LaRh2B2C in I4/mmm, (101) surface plane by r2SCAN meta-GGA → work function φ 2.70 eV
L10 FePt in P4/mmm, (201) surface by r2SCAN meta-GGA → work function φ 4.55 eV
Fe3Al2Si4 in Cmcm, (130) surface, no spin by r2SCAN meta-GGA → work function φ 4.68 eV
NbRuSb half-Heusler, (110) surface plane by r2SCAN meta-GGA → work function φ 4.17 eV
Mg7In5 in C2/m, (311) surface plane by r2SCAN meta-GGA → work function φ 3.87 eV
Fe2MnAl in I4/mmm, (100) surface plane by r2SCAN meta-GGA → work function φ 4.15 eV
LaAu3In4 in P4/mmm, (112) surface plane by r2SCAN meta-GGA → work function φ 4.09 eV
RbZnSn3 in Cmcm, (101) surface plane by r2SCAN meta-GGA → work function φ 3.50 eV
CrS in P63/mmc, (11-20) surface by r2SCAN meta-GGA → work function φ 4.63 eV
NaAu3O4 in Pm-3n, (110) surface plane by r2SCAN meta-GGA → work function φ 4.91 eV
CaNi4In6 in P-6m2, (11-20) surface plane, spin-paired calculation by r2SCAN meta-GGA → work function φ 4.11 eV
Ti4Mn3Pt in Pmmm, (111) surface plane by r2SCAN meta-GGA → work function φ 3.69 eV
Fe3GaAl2 in P4/mmm, (001) surface plane by r2SCAN meta-GGA → work function φ 4.43 eV
LiPrGe2 in Pnma, (210) surface plane by r2SCAN meta-GGA → work function φ 3.65 eV
Ni2Ga in P63/mmc, (10-12) surface plane, spin-paired calculation by r2SCAN meta-GGA → work function φ 4.79 eV
Ni2GeP in Pbcm, (021) surface plane, spin-paired calculation by r2SCAN meta-GGA → work function φ 4.78 eV
Ti3V2Si3 in P63/mcm, (11-22) surface plane by r2SCAN meta-GGA → work function φ 4.11 eV
Ta2NbTe6 in C2/m, (20-1) surface plane by r2SCAN+rVV10 → work function φ 4.99 eV
Zr5Al3N in P63/mcm, (21-30) surface plane by DFT-LDA → work function φ 4.55 eV
MnGa4 in Pnnm, (121) surface by r2SCAN meta-GGA → work function φ 4.27 eV
YMoC2 in Pnma, (102) surface plane by r2SCAN meta-GGA → work function φ 3.26 eV
Fe6CoAl in P4/mmm, (111) surface plane by r2SCAN meta-GGA → work function φ 4.20 eV
YZr4N4 in I4/m, (001) surface by r2SCAN meta-GGA → work function φ 2.44 eV
Ti4Sn in Imma, (011) surface plane by r2SCAN meta-GGA → work function φ 4.07 eV
ordered CuTe0.75S0.25 in Pmn21, (010) surface plane by r2SCAN+rVV10 → work function φ 5.46 eV
LaPd2GeSb in P4/nmm, (112) surface plane by r2SCAN meta-GGA → work function φ 4.03 eV
Pd5P in C2/m, (111) surface plane by r2SCAN meta-GGA → work function φ 4.69 eV
Fe2MnGa in Immm, (112) surface by r2SCAN meta-GGA → work function φ 4.48 eV
CrIrO4 in Cmmm, (010) surface plane by r2SCAN meta-GGA → work function φ 6.21 eV
L10 CrPt in P4/mmm, (001) surface plane by r2SCAN meta-GGA → work function φ 4.53 eV
Ti3Zn2N in P4132, (211) surface plane by DFT (PBEsol) → work function φ 3.60 eV
Pd15PtCd4 in P4/mmm, (113) surface plane by r2SCAN meta-GGA → work function φ 4.82 eV